the U$_2$W (100) surface [I4/mmm, no. 139] (8.5 Å slab) was studied in DFT-HSE06, where its calculated E$_{gap}$ equals 0.00 eV.